At the r2SCAN with HSE06 band edges + a polaron self-interaction correction level, interstitial Na in HfZrO4 (space group Cmmm) (remark: the carriers may be the host's own; a lower state may be missing; such peaks were too low in GaN) shows an emission maximum assuming radiative hole capture by a center of charge 0 of 3.88 eV.